r2SCAN meta-GGA predicts that Ti2Ge (space group P-62m) has an electrons per atom (filled shells, Ti 3d) of 2.9, a band centre from the Fermi level (filled shells, Ti 3d) of -1.36 eV, an electrons per atom (filled shells, Ge 4s) of 1.4, a band centre from the Fermi level (filled shells, Ge 4s) of -9.07 eV, an electrons per atom (filled shells, Ge 4p) of 3.3 and a band centre from the Fermi level (filled shells, Ge 4p) of -2.96 eV.